{"formula": "orthorhombic platinum germanide (PtGe2)", "sg": "#58", "case": "crystal structure from r2SCAN, cell edges c, a, b in order of increasing length", "xc": "HSE06 hybrid DFT", "mean Fermi velocity [×10⁵ m/s]": 7.49}
{"formula": "Ca-alloyed SrTiO3 perovskite with 7 Ca on the Sr sublattice per 8 formula units", "case": "one stress-free SQS supercell, Pm symmetry, a_pc ≤ b_pc ≤ c_pc", "xc": "r2SCAN+rVV10", "remark": "this method missed its lab check; functionals disagree on how polar it is; the cell is polar, so this may be a frozen ferroelectric's response; omits the quantum motion that keeps real SrTiO3 non-polar", "soft-mode frequency along a [cm-1]": 65, "soft-mode frequency along b [cm-1]": 51, "soft-mode frequency along c [cm-1]": 89, "soft-mode share of the ionic permittivity along a": 0.40, "soft-mode share of the ionic permittivity along b": 0.92, "soft-mode share of the ionic permittivity along c": 0.61}
{"formula": "neutral Ni atom interacting with a neutral Nb atom in vacuum", "case": "lowest-lying electronic state obtained", "xc": "scalar-relativistic r2SCAN", "energy of the next electron configuration found above the lowest (1.5 Å apart) [eV]": 0.01, "energy of the next electron configuration found above the lowest (1.6 Å apart) [eV]": 0.06, "energy of the next electron configuration found above the lowest (1.8 Å apart) [eV]": 0.16, "energy of the next electron configuration found above the lowest (2 Å apart) [eV]": 0.21}
{"formula": "ZnO (wurtzite), Cd content 25% of cation sites", "case": "(0001) film, +3% biaxial strain, one Zn36Cd12O48 SQS", "xc": "r2SCAN meta-GGA", "remark": "not checked against measurements", "static permittivity perpendicular to c (at fixed strain)": 10.32, "static permittivity along c (at fixed strain)": 11.75}
{"formula": "gas-phase reaction Ru(C6H6)(tmm) → Ru(C6H6) + tmm", "case": "tmm: trimethylenemethane", "xc": "a collision-limit estimate on r2SCAN-D4//PBE0-D3(BJ) with Lindemann falloff", "remark": "not checked against measurements; a species has a lower, rearranged form", "log10 of an upper bound on the rate constant in s⁻¹ (300 °C, in 100 Pa of N2)": -21.6}
{"formula": "homolytic cleavage of the Nb–Cl bond in gaseous NbCl", "xc": "B2GP-PLYP-D3(BJ)//ωB97X-D3(BJ)", "remark": "not checked against measurements", "bond dissociation energy at 0 K [eV]": 4.58}
{"formula": "1H-MoS2 monolayer, free-standing, with one top-side S point vacancy and one Ni atom", "xc": "HSE06+rVV10 on r2SCAN+rVV10 geometries", "remark": "the same calculation in r2SCAN+rVV10 missed its lab check", "binding energy (at its deepest site, against the free atom, positive if bound) [eV]": 3.56, "energy relative to the free atom (at the transition state for passing through) [eV]": 0.65, "energy relative to an adatom on the pristine sheet (at its deepest site) [eV]": -1.26, "energy relative to an adatom on the pristine sheet (at the transition state for passing through) [eV]": 2.96}
{"formula": "product complex of the gas-phase ligand exchange Ni(tmeda)Cl2 + AlH3 → NiH(tmeda)Cl + AlH2Cl", "case": "triplet; tmeda: tetramethylethylenediamine", "xc": "PW6B95-D3(BJ)//ωB97X-D3(BJ)", "remark": "not checked against measurements", "enthalpy at 298 K relative to the separated reactants [kJ/mol]": -150.1}
{"formula": "gaseous RhClBr2", "case": "name: dibromochlororhodium", "xc": "CCSD(T)//ωB97X-D3(BJ)", "remark": "not checked against measurements; a ground state's spin is unsure; the ion may have a lower form", "adiabatic ionization energy [eV]": 9.56}
{"formula": "the aqueous conversion of [Ca(C3H2O4)(H2O)7] (square antiprismatic, singlet, ligand bound by 1 carboxyl O) to [Ca(C3H2O4)(H2O)6] (capped trigonal prismatic, singlet, ligand bound by 1 carboxyl O)", "case": "balanced by liquid water; ligand, in any protonation state: malonate", "xc": "r2SCAN-D4/SMD//B3LYP-D4 with no outer waters", "remark": "not checked against measurements", "standard Gibbs energy change at 25 °C [kJ/mol]": 0.3}
{"formula": "gas-phase dissociative ionization e⁻ + MnMe(CO)4 → MnMe(CO)3⁺ + CO + 2 e⁻", "xc": "B2GP-PLYP-D3(BJ)//ωB97X-D3(BJ)", "remark": "not checked against measurements; a ground state's spin is unsure", "thermochemical threshold energy at 0 K [eV]": 9.19}
{"formula": "gaseous HfF3(OH)", "case": "name: trifluoro(hydroxo)hafnium", "xc": "ωB97M-V//ωB97X-D3(BJ)", "remark": "not checked against measurements", "vertical ionization energy [eV]": 12.95, "adiabatic ionization energy [eV]": 12.00, "adiabatic electron affinity [eV]": 0.00, "anion vertical detachment energy [eV]": 1.78}
{"formula": "interstitial N in a stack of a-Al2O3 between W(110) electrodes, O-enriched by 6.2 per nm²", "case": "1.3 Å from the outermost atomic plane of the electrode at interface 1, 8.8×10¹³ cm⁻²", "xc": "GGA-PBEsol", "remark": "one site in one model; the defect moves or rebonds away from this site; includes a wider rearrangement of the stack; not checked against measurements", "formation energy at the electrode's Fermi level (against N2 molecules) [eV]": -2.22}
{"formula": "β-Si3N4(0001) with 6.0 NH2 and 6.0 NH per nm²", "case": "reaction N-InMe2* + NH3 → N-InMe(NH2)* + CH4 (co-reactant's ligand exchange; following N-H* + InMe3 → N-InMe2* + CH4; the grafted In is bonded to one N and two NH2 of the surface), 1.50 nm² cell", "xc": "rev-vdW-DF2//r2SCAN+rVV10", "remark": "r2SCAN+rVV10 missed its lab check on barriers", "activation barrier (from the adsorbed state) [eV]": 1.31, "transition-state energy (relative to the separated reactants) [eV]": 0.93, "reverse barrier (from the adsorbed products) [eV]": 1.62}
{"formula": "clean TiN(100) surface", "case": "H2O adsorbed on a full inhibitor layer of butanethiol (bound by BuSH → C4H9S* + ½ H2; 5.6 per nm²), lateral cell area 1.78 nm², under 10 Pa of gas", "xc": "transition-state theory on rev-vdW-DF2//r2SCAN+rVV10", "remark": "r2SCAN+rVV10 missed its lab check on layers' densities and losses; includes a rearrangement of the surface", "log10 of the equilibrium fractional coverage by the intact molecule, ignoring reactions (250 °C)": -7.1}
{"formula": "OH-terminated amorphous Al2O3 (7.2 OH nm⁻²)", "case": "reaction MoCl5 → MoCl4* + Cl* at a full inhibitor layer of butylphosphonic acid (bound by BuPO3H2 + OH* → PC4H10O3* + H2O; 5.4 per nm²), less one molecule per cell,, lateral cell area 1.11 nm², under 10 Pa of gas", "xc": "transition-state theory on optB88-vdW//r2SCAN+rVV10", "remark": "not checked against measurements; a surface atom is drawn up, over an unknown barrier; an unconfirmed saddle; one patch of a glass that a learned potential made; the product can fall back, so it assumes a further step that takes 1 s; the reference layer relaxed to a lower form; the slab has a lower form; with estimated vibrations", "log10 of the net rate per site in s⁻¹, ignoring competing reactions (250 °C)": -8.9, "log10 of the net rate per site in s⁻¹, ignoring competing reactions (400 °C)": -7.5, "log10 of the net rate per site in s⁻¹, ignoring competing reactions (550 °C)": -7.9}
{"formula": "polar orthorhombic (Pca21) Hf0.5Zr0.5O2 with Sr on 9.38% of the cation sites and compensating vacancies on 4.69% of the O sites", "case": "zero stress, one Zr15Hf14Sr3O61 special quasirandom structure (SQS)", "xc": "DFT-LDA", "mean static permittivity (at fixed strain)": 25.1, "static permittivity along the long axis a (at fixed strain)": 21.7, "static permittivity along b (at fixed strain)": 24.8, "static permittivity along the polar axis c (at fixed strain)": 28.9}
{"formula": "4H-SiC", "case": "Cl–H complex (Cl_C–H_i), 4H polytype, charge +1, spin 1/2, on the quasi-cubic site of C, about C1 symmetry, nucleus: Si with 4 C at 1.87 to 1.90 Å, 3.31 Å from the atom with the most spin", "xc": "HSE06 hybrid DFT", "remark": "the isotropic part lacks core polarization", "principal ²⁹Si hyperfine value (smallest in size) [MHz]": -58.7, "principal ²⁹Si hyperfine value (middle in size) [MHz]": -58.8, "principal ²⁹Si hyperfine value (largest in size) [MHz]": -66.5}
{"formula": "one Rh atom on free-standing graphene with a four-atom hole (one C and its three neighbours) whose 6 rim atoms each carry one H", "xc": "RPBE on r2SCAN+rVV10 geometries", "remark": "the same calculation in r2SCAN+rVV10 missed its lab check; a lower state that displaces an atom of the sheet isn't counted", "binding energy (at its deepest site, against the free atom, positive if bound) [eV]": 2.35, "energy relative to an adatom on the pristine sheet (at its deepest site) [eV]": -1.45}
{"formula": "amorphous phase of In-Ga-Zn-O with 1:3:6 cation stoichiometry", "case": "Zn atom (bonded to 4 O; 3.46 Å from the defect) at interstitial H (charge -1; as a hydroxyl; nearest metals Zn at 2.4 Å, Ga at 2.4 Å, Zn at 2.6 Å, Ga at 2.9 Å and Zn at 3.2 Å)", "xc": "r2SCAN meta-GGA", "remark": "such values missed their lab check; a learned potential made the glass; it may ionize in a larger cell; metals trap two of the electrons, and in HSE06 such forms are almost never as stable as charge +1", "quadrupole coupling C_Q of ⁶⁷Zn [MHz]": 14.2, "field-gradient asymmetry η": 0.22}
{"formula": "c-BP", "case": "Zr incorporated on the B sublattice (Zr_B), q = +1, Zr relaxed off-site, no electron–phonon scattering", "xc": "PBEsol (partly with r2SCAN force constants) + T-matrix and Boltzmann transport", "remark": "the same calculation in r2SCAN missed its lab check on dopants that give free carriers; from a small supercell, whose images affect the defect strongly", "lattice thermal conductivity at 300 K (1e17 defects/cm³) [W/(m K)]": 487, "lattice thermal conductivity at 300 K (1e18 defects/cm³) [W/(m K)]": 439, "lattice thermal conductivity at 300 K (1e19 defects/cm³) [W/(m K)]": 296, "lattice thermal conductivity at 300 K (1e20 defects/cm³) [W/(m K)]": 121}
{"formula": "the gas-phase dissociative ionization e⁻ + HNCO → NCO⁺ + H + 2 e⁻", "case": "parent molecule: isocyanic acid", "xc": "CCSD(T)//ωB97X-D3(BJ)", "thermochemical threshold energy at 0 K [eV]": 16.40}
{"formula": "unpassivated a-HfO2 slab without adsorbates", "case": "reaction MoO2Cl2 → MoO2Cl* + Cl* at a full inhibitor layer of (dimethylamino)trimethylsilane (bound by SiMe3(NMe2) → SiC3H9* + C2H6N*; 0.8 per nm²), 1.19 nm² supercell", "xc": "HSE06-D3(BJ)//r2SCAN+rVV10", "remark": "not checked against measurements; one patch of a glass that a learned potential made", "reaction energy (from the separated reactants to the adsorbed products) [eV]": -1.71}
{"formula": "cubic Mo", "sg": "#229", "case": "[010]-oriented step edge on the (100) face, unreconstructed, monatomic step, from vicinal (701), terrace width 10.9 Å", "xc": "RPBE on rescaled PBEsol geometries", "remark": "the same calculation in r2SCAN+rVV10 missed its lab check; not converged with the slab's thickness or the k-mesh", "step formation energy per period [meV]": 16, "step formation energy per length [meV/Å]": 5.1}
{"formula": "N vacancy in a stack of amorphous ZrO2 sandwiched between TiN(001) electrodes, with an excess of 5.2 O per nm²", "case": "4.3 Å deep in the electrode from interface 1, site with 6 Ti nearest neighbours, areal density 8.6×10¹³ cm⁻²", "xc": "GGA-PBEsol", "remark": "one site in one model; only its sign was checked against measurements", "shift of the electron barrier (positive if the effective work function rises) [eV]": 0.03}
{"formula": "bcc Mo(110) / Si-terminated fluorite CoSi2(111) junction", "case": "stack order bottom → top, 12:7 coincidence-lattice match, strained by at most 1.7%, twist angle 24° between consecutive crystals' close-packed rows", "xc": "RPBE", "remark": "the same calculation in r2SCAN missed its lab check; an idealized interface", "work of adhesion (between the lower Mo and the upper CoSi2) [J/m²]": 3.15}
{"formula": "gas-phase ion-pair formation e⁻ + TeH(NHMe) → TeH⁻ + NHMe⁺ (rearranged) + e⁻", "xc": "ωB97M-V//ωB97X-D3(BJ)", "remark": "not checked against measurements", "thermochemical threshold energy at 0 K [eV]": 5.81}
{"formula": "amorphous phase of In-Ga-Zn-O with 1:2:1 cation stoichiometry", "case": "Ga atom (neighbours O at 1.82, 1.84, 1.85 and 1.90 Å; nearest metal Zn at 3.17 Å; 4.66 Å from the defect) at an O vacancy (charge +1; the missing O was bonded to 2 Ga and 1 Zn; nearest metals Zn at 1.8 Å, Ga at 1.8 Å, Ga at 2.9 Å, Ga at 3.2 Å and Ga at 3.2 Å)", "xc": "LAK on r2SCAN geometries", "remark": "a learned potential made the glass; this form is never the stable one in HSE06", "net s spin on the atom (in its PAW sphere) [electrons]": 0.002, "net p spin on the atom (in its PAW sphere) [electrons]": 0.002, "net d spin on the atom (in its PAW sphere) [electrons]": 0.001}
{"formula": "amorphous phase of In-Ga-Zn-O with 3:1:1 cation stoichiometry", "case": "O atom (bonded to 2 In and 1 Ga; 2.84 Å from the defect) at an O vacancy holding two H (charge 0; as two H on metals; the missing O was bonded to 1 In and 3 Zn; nearest metals Zn at 1.9 Å, Zn at 2.1 Å, In at 2.1 Å, Zn at 2.8 Å and Zn at 3.3 Å)", "xc": "r2SCAN meta-GGA", "remark": "not checked against measurements; a learned potential made the glass; with the core hole its sign may differ", "initial-state O 1s binding-energy shift (relative to its element's mean in the defect-free film) [eV]": -0.31, "initial-state O 1s binding-energy shift (relative to the same atom without the defect) [eV]": -0.26}
{"formula": "antipolar orthorhombic (Pbca) ZrO2 doped with 6.25 cat.% Y, charge-compensated by oxygen vacancies on 1.56% of the O sites", "case": "ε_xx = ε_yy = +1% referred to the polar phase's (111) plane, this phase's own lowest-energy orientation, one SQS realization, Zr30Y2O63", "xc": "r2SCAN+rVV10", "remark": "not checked against measurements", "energy relative to the polar Pca21 film [meV per formula unit]": -6.8}
{"formula": "Al adatom on the Al/Zr-terminated (10-11) surface of P6/mmm Zr4Al3", "case": "surface atoms displaced to the lowest-energy structure found in the as-cut cell", "xc": "RPBE", "remark": "the same calculation in r2SCAN missed its lab check on pure metals' adatoms; uses lower magnetic states in which it wasn't relaxed", "migration barrier (along [010]) [eV]": 0.21, "activation energy of diffusion, formation plus migration (along [010], stoichiometric crystal at 300 °C) [eV]": 1.09, "migration barrier (across [010]) [eV]": 0.98, "activation energy of diffusion, formation plus migration (across [010], stoichiometric crystal at 300 °C) [eV]": 1.86}
{"formula": "a free-standing (10-10) film of 8 cation layers cut from wurtzite (P63mc) GaN", "case": "bare", "xc": "one-shot HSE06 on r2SCAN+rVV10 orbitals and geometries", "remark": "not checked against measurements; the k-mesh can miss a band edge", "electron affinity (from the bulk band edge, mean of both faces) [eV]": 3.44}